| Compound | Space group | Method | Remark | Result |
|---|---|---|---|---|
| Sc4RhPt3 | P4/mmm | r²SCAN | - | unscreened Drude ħω_p 6.76 eV; position of the lowest plasmon resonance 12.00 eV; LSPR quality factor −ε′/ε″ (λ = 633 nm) 1.0; fraction of incident sunlight absorbed by an opaque specimen 35 %; luminous transmittance of a 10 nm thick film 57 %; spectral width of the indefinite-permittivity range 0.00 eV |
| NbV3Ru6 | P21/m | r²SCAN | - | average volume per atom 13.9 A^3/atom |
| Ba2Pd6SnB | R-3m | r²SCAN | - | average atomic basin volume of barium from Bader analysis 25.0 Å^3; average atomic basin volume of palladium from Bader analysis 20.9 Å^3; average atomic basin volume of tin from Bader analysis 22.8 Å^3; average atomic basin volume of boron from Bader analysis 7.2 Å^3 |
| RhCu3Al6 | P3m1 | r²SCAN | - | E_form -0.44 eV per atom |
| ScNbNi2Sn2 | R3m | r²SCAN | - | modulus of the niobium nuclear quadrupole coupling e²Qq/h 20.0 MHz; highest pure quadrupole resonance frequency of niobium 3.34 MHz |
| ZnCr2F12 | P-1 | r²SCAN + spin-orbit coupling | - | m_orb(Cr) for M ∥ [1 0.21 −0.11] -0.009 μB; m_orb(Cr) for M ∥ [0.69 0.96 1] -0.032 μB |
| Ag12Zn3In | P4/mmm | r²SCAN | - | orbital-resolved DOS at EF for Ag 4d (eV⁻¹ per Ag atom) 0.041; orbital-resolved DOS at EF for Zn 3d (eV⁻¹ per Zn atom) 0.004; orbital-resolved DOS at EF for In 5s (eV⁻¹ per In atom) 0.094; orbital-resolved DOS at EF for In 5p (eV⁻¹ per In atom) 0.55 |
| Y2Pt6ZnB | R-3m | r²SCAN | - | average volume per atom 17.5 A^3/atom |
| Mg2BeCl6 | C2/c | HSE06 | - | theoretical VBM–CBM gap 6.78 eV |
| CaPd4Zn2In | R-3m | r²SCAN | elastically unstable | calculated density 8.96 g cm⁻³ |
| ZrCu6In6 | Immm | r²SCAN | - | minimum Cu–Cu interatomic distance 2.64 Å; minimum Cu–In interatomic distance 2.68 Å; minimum Zr–In interatomic distance 3.02 Å |
| Ta3GeB2 | P63/mmc | r²SCAN | - | density of states at the Fermi level with spin-orbit coupling 0.38 per eV per atom |
| HfFe4As2 | P42/mnm | r²SCAN | - | principal EFG component Vzz at the Hf site 5.50 ×10²¹ V/m²; Hf-site field-gradient asymmetry parameter 0.74; modulus of the hafnium nuclear quadrupole coupling e²Qq/h 449 MHz; highest pure quadrupole resonance frequency of hafnium 90.5 MHz; principal EFG component Vzz at the Fe site 2.52 ×10²¹ V/m²; Fe-site field-gradient asymmetry parameter 0.94 |
| Hf3PdSb7 | Pnma | r²SCAN | - | average Bader charge of Hf 1.50 e; average Bader charge of Pd -0.57 e; average Bader charge of Sb -0.56 e |
| SrNi2F8 | C2 | r²SCAN+U | - | first-order pressure coefficient of the electronic gap -58.9 meV/GPa; theoretical band gap volume deformation potential 2.84 eV; theoretical logarithmic volume derivative of the minimum direct bandgap 3.09 eV; relative change in magnetic moment per unit volumetric strain, (dM/M)/(dV/V) 0.04; bulk modulus −V(∂P/∂V) 48.2 GPa |
| MgGaO(BO3) | Pnma | r²SCAN | - | minimum B–O interatomic distance 1.33 Å; minimum Ga–O interatomic distance 1.96 Å; minimum Mg–O interatomic distance 1.98 Å |